Calculations on NaBa16Ag7Sc8O32 in I4/mmm with HSE06 yield a theoretical band gap of 3.12 eV.